[r²SCAN+rVV10] freestanding (112)-oriented tetragonal HfO2 (P42/nmc) thin film with a thickness of 8 cation layers, indices based on a 3.6 × 3.6 × 5.2 Å unit cell, bare surfaces (remark: not checked against measurements; it may have no barrier to the lower form; only metastable; the k-mesh can miss a band edge): ionisation energy (face with the higher vacuum level) = 5.60 eV, ionisation energy (face with the lower vacuum level) = 5.58 eV, electron affinity (face with the higher vacuum level) = 1.57 eV, electron affinity (face with the lower vacuum level) = 1.55 eV, computed band gap (counting any surface states) = 4.03 eV